First-principles data

- Mg2PN3 in No. 36, Mn incorporated on the P sublattice, substitution level 1/6: r2SCAN meta-GGA total spin magnetic moment of the cell 1.999 Bohr magnetons, maximum local spin moment 1.813 Bohr magnetons
- CsKCd2SbAs in P1: r2SCAN meta-GGA mean atomic volume 33 Å³/atom
- TiAl3-type Pt3V, Fe incorporated on the vanadium sublattice, substitution level 1/9: DFT (PBEsol) average DOS within approximately ±0.4 eV of the Fermi level 0.981 states/eV per atom, spin polarization near EF 7.64 %, total spin magnetic moment of the cell 6.212 Bohr magnetons, maximum local spin moment 3.178 Bohr magnetons
- Hg2Cs2Br2ICl3 in No. 6: HSE12 calculated band-gap energy 3.6 eV
- Zr2CoAl8 in P4/mmm: DFT (PBEsol) average DOS within approximately ±0.4 eV of the Fermi level 0.366 states/eV per atom
- IrCuAl2 in Fm-3m, neutral Ir-on-Cu antisite, 32-atom cell: MS-PBEl average DOS within approximately ±0.4 eV of the Fermi level 0.321 states/eV per atom
- PtBa2Si(11-20) slab in No. 160, 8.6 Å thick: BEEF-vdW average DOS within approximately ±0.2 eV of the Fermi level 1.044 states/eV per atom
- CdAg2SiSSe3(010) slab in No. 8, 4.1 Å thick: HISS calculated smallest direct gap 3.459 eV
- Bi2SO6 in C2/c, (001) surface, 7.8 Å film: HSE06 hybrid DFT E_surf 0.3 J/m^2
- Ni3Al2 in Fdd2, Pd substituting for Ni (site 1 of 2), 1 in 18: DFT (PBEsol) average DOS within approximately ±0.4 eV of the Fermi level 0.622 states/eV per atom
- AlNi2TaGe2 in No. 107: SCAN (remark: doubtful: it includes the strain energy of another functional's geometry) enthalpy of mixing ΔH_mix from the P4/mmm end members TaNi2Al3 and TaNi2Ge3 -38.98 meV/atom
- CsLiHgSe2 in I-4m2, Co substituting for Li, 1 in 5: r2SCAN meta-GGA substitutional energy 3.2 eV
- SiN2 in No. 205: HSE06 hybrid DFT calculated widest DOS gap near the Fermi level EF 6.759 eV, calculated E_LUMO − E_HOMO 6.759 eV
- HfTi2S3Se3 in Cm: r2SCAN+D3(BJ) mean atomic volume 22 Å³/atom
- Si4C3Ge in Pmn21, As substituting for C (site 1 of 3), 1 in 12: DFT-LDA average DOS within approximately ±0.4 eV of the Fermi level 0.143 states/eV per atom
- InSrBa2 in No. 99: r2SCAN+D4 average DOS within approximately ±0.4 eV of the Fermi level 1.113 states/eV per atom